{"compound": "ZnTe grown at 600 °C (anion share 0.98) with Cu at a doping level of 10^16.8 cm⁻³", "method": "VASP (PBEsol with hybrid band edges)", "log10 of the holes per cm³": 16.65, "log10 of the compensating charge per cm³": 12.21, "supersaturation [eV]": -0.681}